Calculated properties

Calculations on Al on C's site in Y4C7 (P21/c) (site 2a at 0 0 0) with r2SCAN with HSE06 band edges (remark: further charges may be stable) yield a number of unpaired electrons (q = +3) of 0.00 and a number of unpaired electrons (q = +2) of 1.

Calculations on Si-site Ge in β-Si₃N₄ with PBE0 yield a (0/2−) transition level above the valence band of 5.13 eV.

Calculations on S-site F in In₅Bi₃S₁₂ (C2/m, no. 12) (4i, frac. coords. 0.19 0 0.35, growth conditions minimizing the defect's E_form) with r2SCAN with HSE06 band edges (remark: further charges may be stable) yield a defect formation energy ΔHD,q (q = +1, EF = EV) of -1.20 eV.

With r2SCAN with HSE06 band edges, we obtain for interstitial H in calcium ferrite-type In₂SrO₄ (optimal growth conditions for forming the defect) a defect formation energy ΔHD,q (q = +1, EF = EV) of -1.83 eV and a defect formation energy ΔHD,q (q = 0, EF = EV) of 1.61 eV.

With r2SCAN with HSE06 band edges, we obtain for O-site N in orthorhombic perovskite SnSrO₃ (Pnma, no. 62) (Wyckoff position 8d at (0.22, 0.54, 0.72)) a zero-phonon transition energy for hole capture by the q = -1 defect of 2.43 eV, a lattice reorganization energy λ (h⁺ capture, initial q = -1) of 0.96 eV, a mean phonon energy Eph for capture of a hole by the -1 charge state of 50 meV, a lower limit of the Huang-Rhys parameter for hole capture at q = -1 of 19.4, a classical activation barrier to radiationless hole capture at a centre of charge -1 of 0.56 eV and an emission peak energy for radiative hole capture in charge state -1 of 1.47 eV.

With r²SCAN, we obtain for the (10-17) surface plane of TbLiSe₂ (R-3m, no. 166) (outermost layer a half layer of Li, subsurface Se) a surface energy of 0.43 J/m2.

With HSE06, we obtain for the (100) surface plane of NbTmBa₂O₆ (Fm-3m, no. 225) (outermost layer O, subsurface 2 Ba, from the bulk band edges) (remark: 4f levels left out) a CBM depth below vacuum of 0.37 eV.

Calculations on Ga on the Ag site in chalcopyrite GaAgSe₂ (optimal growth conditions for forming the defect) with r2SCAN with HSE06 band edges (remark: further charges may be stable) yield a formation energy ΔEf with the Fermi level at the center of the bandgap of 0.83 eV.

Calculations on Ca-site Na in CaLi₂GeO₄ (I-42m, no. 121) with r2SCAN with HSE06 band edges (remark: further charges may be stable) yield a number of unpaired electrons (q = 0) of 1 and a number of unpaired electrons (q = -1) of 0.00.

With r²SCAN, we obtain for a random solid solution of NbₓMn₁₋ₓRh (x = 0.5) (P4/mmm, no. 123) an average first-neighbour Nb–Nb interatomic distance of 2.98 Å, a mean first-shell distance R for Nb–Mn pairs of 2.92 Å, a mean first-shell distance R for Nb–Rh pairs of 2.73 Å, an average first-neighbour Mn–Mn interatomic distance of 2.89 Å and a mean first-shell distance R for Mn–Rh pairs of 2.70 Å.

With HSE06, we obtain for Ga-site vanadium in Ga₇InN₈ (Cm, no. 8) (Wyckoff site 4b, x = 0.25, y = 0.25, z = 0.5) (remark: further charges may be stable) a (2+/+) double donor level above the valence band of 0.89 eV, a (2+/+) double donor level below the conduction band of 1.80 eV, a (+/0) donor level above the valence band of 1.79 eV and a (+/0) donor level below the conduction band of 0.90 eV.

With r2SCAN+rVV10, we obtain for the (110) surface plane of NaCl-type CaSe (outermost layer CaSe, subsurface CaSe) a calculated surface band gap of 2.02 eV.

Calculations on the (110) surface plane of CdMgSi₂As₄ (I-4, no. 82) (outermost layer As, subsurface CdSi, from the bulk band edges) with r²SCAN yield an ionization potential of 5.40 eV.

With r2SCAN with HSE06 band edges, we obtain for S-site Cl in Cu₂CaS₂ (P-3m1, no. 164) (remark: further charges may be stable) a (+/−) transition level above the valence band of 2.38 eV and a (+/−) transition level below the conduction band of 0.04 eV.

With HSE06, we obtain for a defect pair of Hf-site Ti and the Hf vacancy in hafnon (HfSiO₄) a metastable (0/−) acceptor level above the valence band of 2.04 eV, a metastable (0/−) acceptor level below the conduction band of 5.20 eV, a metastable (−/2−) double acceptor level above the valence band of 1.55 eV, a metastable (−/2−) double acceptor level below the conduction band of 5.69 eV, a metastable (2−/3−) triple acceptor level above the valence band of 2.50 eV and a metastable (2−/3−) triple acceptor level below the conduction band of 4.74 eV.

With HSE06, we obtain for a defect pair of N-site F and Ga-site Zn in wurtzite GaN a metastable (0/−) acceptor level above the valence band of 2.90 eV and a metastable (0/−) acceptor level below the conduction band of 0.29 eV.

Calculations on S-site As in InPS₄ (I-4, no. 82) with r2SCAN with HSE06 band edges yield a number of unpaired electrons (q = +1) of 0.00, a number of unpaired electrons (q = 0) of 1 and a number of unpaired electrons (q = -1) of 0.00.

With r2SCAN with HSE06 band edges, we obtain for interstitial O in Y4Hf3O12 (P-1) (in the growth that favours it most) a defect formation energy ΔHD,q (q = +2, EF = EV) of 0.92 eV, a defect formation energy ΔHD,q (q = +1, EF = EV) of 1.33 eV, a defect formation energy ΔHD,q (q = 0, EF = EV) of 2.33 eV, a defect formation energy ΔHD,q (q = -1, EF = EV) of 4.29 eV and a defect formation energy ΔHD,q (q = -2, EF = EV) of 5.70 eV.

Calculations on a defect pair of In-site Ga and In-site Ti in bixbyite In₂O₃ with HSE06 yield a pairing energy (positive if bound) for Fermi level at the host's own trapped hole's level of 0.14 eV, a pairing energy (positive if bound) for Fermi energy at mid-gap of 0.00 eV, a pairing energy (positive if bound) for Fermi energy at the conduction band edge of 0.00 eV and a pairing energy (positive if bound) for neutral defects of 0.00 eV.

With r²SCAN, we obtain for the (11-20) surface plane of Chevrel-phase Mo₆KS₈ (outermost layer S, subsurface MoS) an average surface stress (fxx + fyy)/2 (positive in tension) of 0.0 N/m.

With r2SCAN+rVV10 with HSE06 band edges, we obtain for Se-site Sb in Te₂Se (P6₃mc, no. 186) (optimal growth conditions for forming the defect) (remark: further charges may be stable) a defect formation energy ΔHD,q (q = +1, EF = EV) of 1.38 eV and a defect formation energy ΔHD,q (q = -1, EF = EV) of 1.76 eV.

With HSE06, we obtain for the (110) surface of Sr2V3O8 (C2/m) (ending in O over O and SrV, from the bulk band edges) an ionization potential of 5.51 eV.

Calculations on the (001) surface plane of Sn₂SrSe₃ (Immm, no. 71) (outermost layer SnSe, subsurface SrSe, from the bulk band edges) with HSE06 yield a CBM depth below vacuum of 4.38 eV.

With HSE06, we obtain for the (10-10) surface plane of A-type La₂O₃ (outermost layer a half layer of O, subsurface LaO, from the bulk band edges) a CBM depth below vacuum of 0.27 eV. When La2O3 (P-3m1) is measured, the electron affinity is 1.9 eV.